| crystal | symmetry | theory | conduction-electron plasma energy [eV] |
|---|---|---|---|
| Na3PdC2 | No. 166 | r2SCAN, from the optical spectrum | 3.18 |